Calculated properties

Crystal & Space group & Functional & Result \\
\hline
NbRhS$_{4}$ & No. 31 & r2SCAN+rVV10 & band gap pressure coefficient -25.1 meV/GPa; theoretical ∂E$_{g}$/∂(ln V) 0.88 eV; theoretical direct-gap volume deformation potential a$_{V}$ 0.76 eV; hydrostatic bulk modulus 35.1 GPa \\
La$_{2}$NiCu$_{3}$Sb$_{4}$ & No. 115 & r²SCAN & La 5d electron count per atom (filled states) 2.2; La 5d-band center vs. E$_{F}$ (occupied states) -2.94 eV; La 4f electron count per atom (filled states) 0.2; La 4f-band center vs. E$_{F}$ (occupied states) -1.67 eV; Ni 3d electron count per atom (filled states) 9.0; Ni 3d-band center vs. E$_{F}$ (occupied states) -1.60 eV \\
LaBiOTe$_{2}$ & No. 129 & r2SCAN+rVV10 & Bader volume averaged over La sites 20.6 Å^3; Bader volume averaged over Bi sites 27.2 Å^3; Bader volume averaged over O sites 13.8 Å^3; Bader volume averaged over Te sites 41.8 Å^3 \\
potassium diiodoaurate (KAuI$_{2}$) & No. 166 & r2SCAN shifted to the HSE06 gap+SOC & direct optical absorption onset E$_{onset}$ at 1 μm⁻¹ 4.31 eV; theoretical absorption threshold measured from the band-gap energy 0.63 eV; direct optical absorption onset E$_{onset}$ at 10 μm⁻¹ 4.74 eV; direct absorption coefficient at 589 nm 0.00 per μm; theoretical maximum power conversion efficiency of a 0.5 μm thick solar cell from direct absorption 0.0 % \\